Calculated properties

An In atom (bonded to 5 O; 3.52 Å from the defect) at an O vacancy (charge +2; the missing O was bonded to 3 In and 1 Ga; nearest metals In at 2.4 Å, In at 2.4 Å, Ga at 2.5 Å, In at 2.6 Å and Ga at 3.1 Å) in amorphous In-Ga-O with In:Ga = 1:1 was studied in DFT (r2SCAN) (remark: not checked against measurements; a learned potential made the glass; includes a lasting rearrangement of the glass; without the cell's charged background, about 0.2 eV higher per unit of positive charge; with the core hole its sign may differ), where its In 1s binding energy shift in the initial-state approximation, relative to the In mean in the pristine film equals -0.17 eV and its initial-state chemical shift of the In 1s XPS binding energy from the same atom's defect-free value equals -0.17 eV.
Within DFT (r2SCAN), an O atom (bonded to 2 In and 2 Zn; 2.84 Å from the defect) at interstitial H (charge -1; as H on metal; nearest metals Ga at 1.7 Å, Zn at 2.2 Å, In at 2.2 Å, Zn at 2.8 Å and In at 3.1 Å) in amorphous indium gallium zinc oxide with an atomic ratio of In:Ga:Zn = 1:1:2 (remark: such values missed their lab check; a learned potential made the glass; usually not the lowest form at this charge; the sign means little, as η is near 1) is found to have a NQCC C_Q for ¹⁷O of 0.99 MHz and an EFG tensor asymmetry of 0.99.
An N atom (in C2H6N; bonded to 2 C, and to Ge of the surface) of the adsorbed product of the step Zr(NMe2)4 → Zr(NMe2)3* + NMe2* on clean Ge(100)-p(2×2) with buckled dimers (θ = 0.78 nm⁻²) was studied in r2SCAN on r2SCAN+rVV10 geometries (remark: the product may have lower forms), where its N Bader charge (ground state) equals -1.25 e, its Q_Bader of N (final state, incl. core-hole charge) equals -1.19 e and its adsorbate's uptake of Bader electrons in response to core ionisation (overstates the charge transfer) equals 0.31.
Within r2SCAN + one-dimensional multiphonon theory with HSE06 coupling, Al(Zr) in HfZrO₄ in No. 7 (total spin moment of 2 μB in the +1 charge state and 1 μB in the 0 charge state) (remark: the same atoms are lower as another defect; one charge would lose its carrier to a band; the host also self-traps holes; from an extrapolated curve; such values missed their lab check badly, and real capture can be far faster) is found to have a direct multiphonon hole capture cross-section at 300 K, charge state 0 of 1.1e-18 cm².
Within HSE06 (partly with r2SCAN force constants) + T-matrix and Boltzmann transport, Naᵢ in beta-Si₃N₄ (defect charge +1, conc. 1E20 cm-3, w/o free-carrier scattering, directional avg.) (remark: the same calculation in r2SCAN missed its lab check on dopants that give free carriers; the defect's scattering is probably a little low; this method makes the pure crystal's conductivity far too high; rough, as an atom is too loosely held to be harmonic) is found to have a lattice thermal conductivity at 300 K with defect scattering from force-constant changes only (defect mass neglected) of 146 W/(m K).
Within harmonic transition-state theory on optB88-vdW//rev-vdW-DF2, fluorine loss from adsorbed SiF₂ (SiF₂* → SiF* + F*) on the Mo/Si-terminated (110) slab of tetragonal MoSi₂ (remark: the same calculation in rev-vdW-DF2 missed its lab check on barriers) is found to have a log₁₀ of the forward rate constant k_f (s⁻¹) at 200 °C of 2.5, a log₁₀ of the forward rate constant k_f (s⁻¹) at 300 °C of 4.2, a log₁₀ of the forward rate constant k_f (s⁻¹) at 400 °C of 5.4, a common logarithm of the rate constant of the back reaction in s⁻¹ per site, at 300 °C and unit coverages of 8.2 and a log10 of the probability of reaction per surface impingement from the gas at 300 °C of 0.0.
The S(Si)-Sn(Si) associate in Si-I (charge +1, spin 1/2, about C3v symmetry, nucleus: Si with 4 Si at 2.35 to 2.37 Å, 3.76 Å from the atom with the most spin, mean of 6 alike) was studied in r2SCAN on HSE06 geometries (remark: probably depends on the cell's size; the isotropic part lacks core polarization), where its A_iso(²⁹Si) equals -14.7 MHz and its axial spin-dipolar term b of the ²⁹Si A-tensor (A∥ = a_iso + 2b) equals -0.89 MHz.
An O atom (of a hydroxyl; neighbours Ga at 1.88 Å (which has 5 O), Ga at 1.88 Å (4 O); H at 0.971 Å; 0.97 Å from the defect) at interstitial H (charge +1; as a hydroxyl; nearest metals Ga at 2.4 Å, Ga at 2.5 Å, Ga at 2.7 Å, Ga at 2.7 Å and In at 3.5 Å) in amorphous In-Ga-O with In:Ga = 1:5 (1 eV broadening applied, energy calibrant: measured ZnO peak) was studied in LAK with a full core hole on r2SCAN geometries (remark: such values missed their lab check; a learned potential made the glass; includes a lasting rearrangement of the glass), where its O K-edge XANES onset energy at σ = 0.25 Mb equals 534.87 eV, its center of mass of the O K-edge XAS spectrum between 528 and 548 eV equals 539.65 eV and its photon energy at the only peak of the oxygen K-edge X-ray absorption spectrum equals 538.3 eV.
cleavage of AlClI* into AlI* + Cl* on a D0₂₃ ZrAl₃(110) slab terminated by Al was studied in rev-vdW-DF2 (remark: this method missed its lab check), where its energy barrier for the surface reaction from the adsorbed initial state equals 0.33 eV.
the reaction Si₃H₈* → SiH₃SiH₂* + SiH₃* on Ni/Si-terminated NiSi(111) precovered with 8.6 CO per nm² (simulation cell of 1.16 nm² in the surface plane) was studied in optB88-vdW//rev-vdW-DF2 (remark: the same calculation in rev-vdW-DF2 missed its lab check on clean surfaces' barriers; the surface itself rearranges; the barrier may be too high, as the path starts above the reactants' lowest state; the layer rearranges into a higher form than its reference, and a lower one may exist), where its energy barrier for the surface reaction from the adsorbed initial state equals 3.45 eV.
Within r2SCAN+rVV10 on rescaled r2SCAN geometries, F trapped at a vacancy of Al in Ti₂AlN in No. 194 (Al vacancy creation plus F insertion beside 3 Ti, chemical potentials set by F₂ gas and pure aluminum) (remark: not checked against measurements) is found to have an energy of solution ΔE_sol (ZPE not included) of -1.42 eV and a solution energy including r2SCAN zero-point energy of -1.38 eV.
Within HSE06 ΔSCF on r2SCAN+rVV10 geometries, a surface O atom (bonded to H and 2 Ti; donating an H bond to S; level with the adsorbate-free surface's top heavy atom) beside the adsorbed product of the step H2S → SH* + H* (H2S dissociates at a bond to H) on bare (110) surface of rutile TiO₂ (θ = 0.87 nm⁻²) (remark: its lab check passed, but had no case like this; the product may have lower forms) is found to have a BE(O 1s) relative to E_vac of the surface prior to adsorption (single-line experimental calibration) of 536.98 eV and an E_B(O 1s) − E_B(substrate O 1s) of 0.83 eV.
a CuInP2S6-type monolayer of CuGaP2Se6 at the transition state of uniform reversal with its dipole opposite to the polar form's (the polar form is taken with its dipole pointing up, in an applied vertical field D/ε0, positive upward, atoms held fixed) was studied in DFT-LDA (remark: not checked against measurements), where its energy relative to its polar form at -2 V/nm equals 2.69 meV per 10-atom cell, its energy relative to its polar form at -1 V/nm equals 12.36 meV per 10-atom cell, its energy relative to its polar form at -0.4 V/nm equals 18.21 meV per 10-atom cell, its energy relative to its polar form at 0 V/nm equals 22.13 meV per 10-atom cell, its energy relative to its polar form at 0.4 V/nm equals 26.06 meV per 10-atom cell and its energy relative to its polar form at 1 V/nm equals 31.99 meV per 10-atom cell.
Within HSE06 on r2SCAN geometries, Si on Ga's site at the As core of the Lomer edge dislocation in GaAs in F-43m (Burgers vector 1/2⟨110⟩, line along ⟨110⟩, glide plane (001), core structure: 5/7 ring, one defect per 16.0 Å of line) (remark: the same calculation in r2SCAN missed its lab check in Si; includes the potential of a charged line, which depends on the cell; the crystal between the cell's cores is strongly sheared) is found to have a defect–dislocation binding energy at E_F = E_V + 0.28 eV, positive for attraction of 0.25 eV and a defect–dislocation binding energy at E_F = E_V + 0.69 eV, positive for attraction of 0.25 eV.
the surface reaction AlH(CH₃)₂(ads) + RuF₅(ads) → AlH(CH₃)₂F(ads) + RuF₄(ads) on Al/Ru-terminated RuAl(110) was studied in harmonic transition-state theory on RPBE//rev-vdW-DF2 (remark: close to its periodic image, so may depend on the cell's size; only an estimate, as no saddle converged), where its common logarithm of the rate constant of the forward reaction in s⁻¹ per site, at 200 °C and unit coverages equals 2.4, its common logarithm of the rate constant of the forward reaction in s⁻¹ per site, at 300 °C and unit coverages equals 4.3, its common logarithm of the rate constant of the forward reaction in s⁻¹ per site, at 400 °C and unit coverages equals 5.6 and its common logarithm of the rate constant of the back reaction in s⁻¹ per site, at 300 °C and unit coverages equals -2.9.
gaseous ZrCl3(OiPr) (name: trichloro(isopropoxo)zirconium) was studied in binary-encounter-Bethe (BEB) theory on G0W0 levels//ωB97X-D3(BJ) (remark: not checked against measurements), where its total electron-impact ionization cross section at 100 eV equals 23.6 Å², its total electron-impact ionization cross section at 200 eV equals 18.6 Å², its total electron-impact ionization cross section at 500 eV equals 10.9 Å² and its total electron-impact ionization cross section at 1000 eV equals 6.56 Å².
A free-standing 1.03 nm diameter [2-1-10] nanowire of Ti in No. 194 (14 atoms per period) was studied in RPBE on rescaled r2SCAN geometries (remark: this method missed its lab check on elements' work functions), where its work function Φ equals 3.61 eV.
An O atom (bonded to 3 In and 1 Zn; 3.16 Å from the defect) at an O vacancy holding one H (charge +1; as H on metal; the missing O was bonded to 3 In; nearest metals In at 1.9 Å, In at 2.3 Å, In at 2.6 Å, Zn at 3.3 Å and Zn at 3.3 Å) in amorphous In-Zn-O with In:Zn = 1:1 was studied in DFT (r2SCAN) (remark: not checked against measurements; a learned potential made the glass; includes a lasting rearrangement of the glass; without the cell's charged background, about 0.2 eV higher per unit of positive charge; with the core hole its sign may differ), where its O 1s binding energy shift in the initial-state approximation, relative to the O mean in the pristine film equals 0.16 eV and its initial-state chemical shift of the O 1s XPS binding energy from the same atom's defect-free value equals -0.29 eV.
a single Fe adatom at a B step (with a triangular microfacet) of Ir(111) was studied in RPBE (remark: the same calculation in r2SCAN+rVV10 missed its lab check on metal adatoms), where its adsorption energy at the step foot, relative to the free atom (negative = bound) equals -4.492 eV.
An ordered monolayer of the alcohol C12H26O (R-OH → RO* + H*, R = dodecyl, H* on a surface anion) on wurtzite ZnO, clean (101̄0) surface (coverage 3.98 molecules nm⁻², 2 per surface cell) was studied in rev-vdW-DF2 (remark: protons moved, so the layer isn't quite the equation's product), where its number of gauche defects in the tails equals 0 per cell, its avg. no. of bonds to substrate equals 1 per molecule and its mean bond length between adsorbate O and surface Zn equals 1.98 Å.
Interstitial S in ZrSi2 in Cmcm (another low site, S takes a site of Si and pushes that atom out, S next to 3 Si and 4 Zr, host Si displaced off the lattice sites, 0.42 Å from the nearest ideal Si site) was studied in PBEsol on rescaled r2SCAN geometries (remark: not checked against measurements), where its energy relative to r2SCAN's most stable site (S next to 3 Si and 4 Zr, host Si displaced off the lattice sites), without zero-point energy equals 0.09 eV.
Within r2SCAN ΔSCF on HSE06+D3(BJ) geometries, a Hf atom (bonded to 6 O at 1.95 to 2.68 Å; 2.5 Å from the defect's centre; 2.5 Å into the amorphous HfO2 from the interface) at an O vacancy (charge +2; 1.1 Å into the amorphous HfO2 from the interface) in a stack of HfO₂ (amorphous) on WS₂ (monolayer) (remark: atoms' shifts narrowly missed their lab check; one small model of the interface; atoms move off their sites; the defect has rebonded away from its first site; the frozen core made Hf's shifts 21% too large in test molecules) is found to have a ΔE_B(Hf 4f) relative to the same atom in the defect-free system of 0.90 eV.
Within BEEF-vdW on rescaled rev-vdW-DF2 geometries, the IrAl(110) slab with one Pd atom substituted at the Ir site 2.3 Å below its Al/Ir-terminated surface (remark: the same calculation in rev-vdW-DF2 missed its lab check on pure metals) is found to have a formation energy of substitutional Pd on the Ir site (referenced to the elemental solids) of 0.13 eV and an E_seg (vs. equivalent site 4.4 Å deep, negative when this site is preferred) of -0.35 eV.
interstitial Zn near a-SiO₂ on a-InGaZnO₄, model 2 (3.9 Å into the amorphous SiO2 from interface 2, bonded to 3 O at charge +2, unbonded at charge 0, Fermi level at the VBM of amorphous InGaZnO4, against hcp Zn) was studied in DFT (r2SCAN) (remark: one site in one model; a lower electronic state wasn't relaxed; not checked against measurements), where its ΔH_f (q = 0) equals 1.49 eV.